Calculations on a Pt$_3$In contact on AlGaAs$_2$(110) with r2SCAN yield an interface energy of -0.11 J/m².
With r2SCAN, we obtain for a PdZn contact on SiGe(001) an interface energy of 0.72 J/m².
Calculations on Pt2Si on Si(110), with segregated Hf with r2SCAN yield an interface energy of 0.14 J/m².
With r2SCAN, we obtain for a Ru$_2$Si contact on F-terminated diamond(001) an interface energy of -2.00 J/m².
With r2SCAN, we obtain for a TiRe contact on AlN(0001) an interface energy of 2.66 J/m².
Calculations on a Re$_3$B contact on H-terminated diamond(001) with r2SCAN yield an interface energy of 3.37 J/m².
With r2SCAN, we obtain for Pt on Cd2SeTe(110) an interface energy of 0.43 J/m².
Calculations on a ScIn$_3$ contact on CdZnTe$_2$(110) with r2SCAN yield an interface energy of -0.03 J/m².
Calculations on a Sc$_5$Sn$_3$ contact on Ge(110) with r2SCAN yield an interface energy of -0.83 J/m².
Calculations on a Mo$_2$B contact on 3C-SiC(110) with r2SCAN yield an interface energy of 2.88 J/m².
Calculations on a MgIn contact on Si(111) with r2SCAN yield an interface energy of 0.45 J/m².
With r2SCAN, we obtain for a ZrBi contact on Si(110) an interface energy of 0.11 J/m².